{"formula": "Al₀.₇Mg₀.₃O₀.₉₈N₀.₂₅ on GaN", "xc": "r2SCAN with hybrid band edges", "remark": "a learned potential made the glass; this method failed a lab check: barrier for electrons", "electron barrier height [eV]": 1.615}
{"formula": "ErPt₂–CdSe(0001) interface", "xc": "r2SCAN with HSE06 band edges", "remark": "this method failed its lab check; 4f levels left out", "n-type Schottky barrier [eV]": -0.82, "p-type Schottky barrier [eV]": 2.24}
{"formula": "NbNi3 on 3C-SiC(001)", "xc": "r2SCAN with HSE06 band edges", "remark": "this method failed its lab check", "n-type Schottky barrier [eV]": 0.90, "p-type Schottky barrier [eV]": 1.32}
{"formula": "amorphous Si0.9Mg0.1O1.9 on monolayer WS2", "xc": "r2SCAN with hybrid band edges", "remark": "a learned potential made the glass; this method failed its lab check", "electron barrier height [eV]": 2.472, "hole barrier height [eV]": 4.305}
{"formula": "Nb–AlP(001) interface", "xc": "r2SCAN with HSE06 band edges", "remark": "this method failed a lab check: a barrier's change between two contacts on one III–V crystal; this method failed a lab check: a barrier's change between two nitrides or other such compounds on Si or Ge", "n-type Schottky barrier [eV]": 0.43, "p-type Schottky barrier [eV]": 1.83}
{"formula": "TiCu₂Al–diamond(110) interface", "xc": "r2SCAN with HSE06 band edges", "remark": "this method failed its lab check", "n-type Schottky barrier [eV]": 4.45, "p-type Schottky barrier [eV]": 0.84}
{"formula": "V₃B₂(110)/RbNdS₂(101̄4) contact", "xc": "r2SCAN+rVV10 with HSE06 band edges", "remark": "this method failed a lab check: a barrier's change between two metals on one substrate; 4f levels left out", "n-type Schottky barrier [eV]": 0.19, "p-type Schottky barrier [eV]": 2.89}
{"formula": "YNi₅–4H-SiC(0001̄) interface", "xc": "r2SCAN with HSE06 band edges", "remark": "this method failed its lab check", "n-type Schottky barrier [eV]": 1.14, "p-type Schottky barrier [eV]": 1.99}